compound; space group; system; functional; remark; result
BaNi₃; P6₃/mmc, #194; -; DFT-HSE06; -; calculated energy gap 0.0 eV
wolframite-type scandium tantalate; -; -; GW (G0W0@r2SCAN); -; median energy of optical transitions 9.914 eV
Sr2AgGa; P21/m; Ba substituting for Sr (next to 4 Ag and 3 Ga), 1 in 16; r2SCAN+SOC; -; mean density of states in a window of roughly ±0.4 eV centred on E_F 0.656 states/eV per atom
Co₃Ni₂(112̄0) surface; R3̄m, #166; slab thickness = 3.7 Å; DFT-r2SCAN; -; magnetization M 1.5 Bohr magnetons per atom
Pt₃Pd₂Zn₄(0001) surface; P3̄m1, #164; slab thickness = 8.0 Å; DFT-r2SCAN; -; surface energy 1.5 J/m^2
rhodium monoarsenide(100) surface; Pnma, #62; slab thickness = 5.6 Å; DFT-r2SCAN; -; mean density of states in a window of roughly ±0.2 eV centred on E_F 0.794 states/eV per atom
TaWGe; P-62m; (10-10) surface, 12.2 Å film; PET-MAD-S 1.6 (machine-learned potential); -; surface energy 2.6 J/m^2
ordered In₀.₅Al₀.₅S(110) surface; C2/m, #12; slab thickness = 5.1 Å; DFT-HSE06; -; electron affinity χ 2.5 eV
Zr₃PtCu₂Al₃; P31m, #157; neutral vacancy on the Zr sublattice, relative to the pure elements, supercell of 27 atoms; PET-OMAD-S (machine-learned potential); -; E_f 3.2 eV
SrRh₆As₄; P6̄m2, #187; Sb dopant on an As site (9-fold site), site fraction 1/12; mBEEF; -; mean density of states in a window of roughly ±0.4 eV centred on E_F 0.465 states/eV per atom
stannite-type copper cadmium tin sulfide; -; Mn dopant on a Sn site, site fraction 1/4; PBEsol+DMFT; -; "maximum long-time d-shell magnetic moment in the paramagnetic phase 4.422 Bohr magnetons; largest unscreened (instantaneous) d-shell local moment 4.498 Bohr magnetons"
ordered W₀.₃₇₅Mo₀.₆₂₅; P4mm, #99; neutral W on the Mo site (site 1 of 4), supercell of 32 atoms, under tungsten-rich conditions; DFT-HSE06; doubtful: it includes the strain energy of another functional's geometry; E_f 0.0 eV
LaSc₂Ga₂; I4/mmm, #139; Zr dopant on a Sc site, site fraction 1/10; optB88-vdW; -; mean density of states in a window of roughly ±0.4 eV centred on E_F 1.034 states/eV per atom
Al₃GaPAs₂Sb; P1, #1; -; optB88-vdW; -; "hole effective mass (harmonic mean over directions) 0.197 m_0; ΔE_mix vs. I4̄ Ga₄PAs₂Sb and I4̄ Al₄PAs₂Sb 2.687 meV/atom"
K2FeO6I; Fm-3m; neutral Fe vacancy, 40-atom cell, from the pure elements; DFT-r2SCAN; not the ground state; E_f 7.0 eV
LaLu₃O₄Bi₄S₈; I4mm, #107; -; SevenNet-0+D3(BJ) (machine-learned potential); -; incompressibility 79 GPa
Li₂CrCl₄; C2/c, #15; -; DD-RSH-CAM; not the ground state; "calculated HOMO-LUMO energy gap ΔE_HL 6.473 eV; max. atomic spin moment m_s 3.672 Bohr magnetons"
scandium(III) selenide; P3̄m1, #164; -; rev-vdW-DF2; -; "c13 13.35 GPa; c33 40.47 GPa; c44 3.97 GPa; ν_VRH 0.313"
Sc₂FeAl₄Ge₂; I4/mmm, #139; -; DFT-HSE06; -; calculated energy gap 0.0 eV
Pd4Au5; I4/mmm; -; SevenNet-l3i5 (machine-learned potential); without LO-TO splitting; highest optical phonon frequency at Γ 144 1/cm
Na₂AgSbBr₆; R3, #146; neutral Ag on the Na site (site 2 of 2), relative to the pure elements, supercell of 40 atoms; SevenNet-l3i5 (machine-learned potential); -; E_f 2.5 eV
VRh₂Ga(100) surface; I4/mmm, #139; slab thickness = 3.9 Å; DFT-r2SCAN; -; work function 4.6 eV
Ti₄Nb₄Zn(100) surface; I4/mmm, #139; slab thickness = 14.0 Å; BEEF-vdW; -; work function 3.7 eV
Hf₂TaNb₃C₆; P3̄m1, #164; neutral vacancy on the Nb sublattice (site 2 of 2), calculated in a cell of 48 atoms; vdW-DF-C09; -; mean density of states in a window of roughly ±0.4 eV centred on E_F 0.290 states/eV per atom
InNiGe; F-43m; (110) surface, 4.2 Å film; DFT (LDA); -; mean density of states in a window of roughly ±0.2 eV centred on E_F 0.573 states/eV per atom
Ba₂CaS₃; Immm, #71; -; SCAN; doubtful: it includes the strain energy of another functional's geometry; E_form -2.4 eV/atom
ScHfP₂; I4₁/amd, #141; Zr dopant on a Hf site, site fraction 1/8; DFT-r2SCAN; -; mean density of states in a window of roughly ±0.4 eV centred on E_F 0.311 states/eV per atom
Cd3HgS4; P-4m2; Sb substituting for S (next to 4 Cd), 1 in 16; DFT (LDA); -; calculated HOMO-LUMO energy gap ΔE_HL 0.000 eV
IrAlO₄; P2₁/c, #14; -; DFT-HSE06; doubtful: it includes the strain energy of another functional's geometry; E_form -1.6 eV/atom
RbUAuTe3; Cmcm; (110) surface, 4.2 Å film; DFT-PBEsol; -; "average nearest-neighbor distance 2.815 Å; film thickness measured between the outermost atomic centers 2.654 Å; shortest nearest-neighbor distance 2.625 Å"
ZrNbMoIr; F4̄3m, #216; -; DFT-r2SCAN; -; mean density of states in a window of roughly ±0.4 eV centred on E_F 0.416 states/eV per atom
Ti₈C₃N₂(110) surface; C2/m, #12; slab thickness = 10.2 Å; DFT (LDA); doubtful: it includes the strain energy of another functional's geometry; surface energy 2.8 J/m^2